Simulation summary

Task: estimate the HISS result for the (10-11) surface of Fe3AlGe (R-3m) (4.2 Å film).
Answer: magnetic moment 1.69 μB per atom

Task: estimate the r2SCAN meta-GGA result for Hg replacing Au (Hg_Au) in AuPt3Sr2Si4 (P-4m2) (1/4 substitution).
Answer: density of states within about 0.4 eV of the Fermi level 0.389 states/eV per atom

Task: estimate the PET-OMat-S (machine-learned potential) result for Ta4Se3S3 (Pm).
Answer: elastic Debye temperature 275.0 K

Task: estimate the HSE06 hybrid DFT result for the (001) surface of Ti2BN (Cmcm) (7.5 Å film).
Answer: density of states within about 0.2 eV of the Fermi level 0.438 states/eV per atom

Q: What does r2SCAN meta-GGA give for the (11-20) surface of Mg2Sc2Pt3 (R-3m) (9.1 Å film)?
A: The mean distance to the nearest neighbour is 2.672 Å, the distance between the film's outermost nuclei is 7.000 Å and the shortest distance between two atoms is 2.624 Å.

Q: What does HSE12 give for the (010) surface of Al3PAs2 (Cmc21) (10.3 Å film)?
A: The ionization energy is 6.10 eV.

Q: What does DFT (PBEsol) give for Ag4Cu3Pd3 (Cmmm)?
A: The density of states within about 0.4 eV of the Fermi level is 0.344 states/eV per atom.

Task: estimate the r2SCAN meta-GGA result for a BiSnAg(11-20) slab (R-3m) (thickness t = 4.5 Å).
Answer: mean distance to the nearest neighbour 2.831 Å, distance between the film's outermost nuclei 2.786 Å and shortest distance between two atoms 2.686 Å

Task: estimate the v2-sregTM result for Ti5Se8 (C2/m).
Answer: density of states within about 0.4 eV of the Fermi level 0.689 states/eV per atom

Q: What does DFT (PBEsol) give for a neutral P interstitial (P_i) in Pd4Zr3P4 (Immm) (33-atom supercell, referenced to the pure elements) (remark: doubtful: the cell, or its vacuum, may be too small for this result)?
A: The formation energy is 1.48 eV.

Q: What does HSE06 hybrid DFT give for a neutral Ca-on-Cu antisite in Ca4IrCu (C2/c) (24-atom cell, from the pure elements) (remark: doubtful: it includes the strain energy of another functional's geometry)?
A: The formation energy is 1.97 eV.

Q: What does DFT (PBEsol) give for a neutral C interstitial (C_i) in Ru2YGeC (Cmcm) (30-atom supercell)?
A: The density of states within about 0.4 eV of the Fermi level is 0.486 states/eV per atom.